Computed values

1. tetragonal LuSi₂NbO₈ (space group I4̄m2, No. 119): PET-OMat-S (machine-learned potential) elastic constant C44 93.65 GPa, ν (Hill average) 0.294, longitudinal acoustic velocity (polycrystalline average) 7.600 km/s, transverse sound velocity v_t of the polycrystalline aggregate 4.102 km/s, Debye temperature derived from elastic moduli 610.9 K
2. NaZr2PTe2 (space group R-3m): MACE-MPA-0 (machine-learned potential) elastic constant C44 26.74 GPa, ν (Hill average) 0.270, longitudinal acoustic velocity (polycrystalline average) 4.086 km/s, transverse sound velocity v_t of the polycrystalline aggregate 2.294 km/s, Debye temperature derived from elastic moduli 262.6 K